{"formula": "amorphous InGaZnO4 (cooled at 270 K/ps)", "case": "Ga atom (bonded to 5 O at 1.89 to 2.09 Å), defect-free, quenched sample 4", "xc": "r2SCAN", "remark": "such values missed their lab check; a learned potential made the glass", "quadrupole coupling C_Q of ⁷¹Ga [MHz]": 15.9, "field-gradient asymmetry η": 0.62}